Simulation summary

With HSE06 (relaxed in HSE06), we obtain for hydrogen interstitial defect in amorphous In-Ga-Zn oxide of metal composition In:Ga:Zn = 2:2:1 (sample #5 (168 atoms), Fermi level at the CBM, relative to ½H₂) (remark: a learned potential made the glass; the activation energy is too high, to judge by measurements) a sum of the lowest formation energy and the long-range migration barrier, charge +1 of 0.16 eV.

With rev-vdW-DF2, we obtain for the reaction WH2(Cp)* → WH(Cp)* + H* on W(110) a dTS(W-H), breaking bond of 2.41 angstrom, a ν_imag of the transition state (magnitude, slab frozen) of 396 cm-1, a transition-state net Bader charge of the adsorbate of -0.51 e and a zero-point energy correction to the forward activation energy of -0.08 eV.

Calculations on the reaction O-SiMe3* + SiH2(NEt2)2 → O-SiH2(NEt2)* + SiMe3(NEt2) (inhibitor's displacement; following O-H* + SiMe3(NMe2) → O-SiMe3* + HNMe2; the grafted Si is bonded to one O of the surface) on α-cristobalite SiO₂(101) with 4.9 Q3 silanols (single Si-OH) per nm² (periodic surface cell, 1.63 nm²) with rev-vdW-DF2//r²SCAN+rVV10 (remark: not checked against measurements; a higher saddle may lie on the way) yield an activation energy from the adsorbed state of 2.33 eV, a TS energy vs. separated reactants of 1.41 eV, a barrier for the back reaction of the adsorbed products of 1.97 eV and an overall energy barrier including desorption (largest rise from any state to a later one) of 2.33 eV.

Calculations on an unsupported (100) film with a thickness of 1.1 nm, made of cobalt monosilicide (P2₁3) (20 atomic layers, Co/Si termination on both surfaces, each cut 0.87 Å above the next Co/Si layer, ordered O adlayer on the top surface at 5.2 atoms/nm², T = 300 K, transport along the lower-conductance in-plane <100> direction) with r2SCAN meta-GGA (remark: not checked against measurements; magnetic here, unlike the bulk, perhaps spuriously) yield a G_ball/W (ΔEF = -0.2 eV) of 2.98 G₀/nm, a G_ball/W (ΔEF = -0.1 eV) of 2.64 G₀/nm, a G_ball/W (ΔEF = +0.1 eV) of 2.30 G₀/nm and a G_ball/W (ΔEF = +0.2 eV) of 2.03 G₀/nm.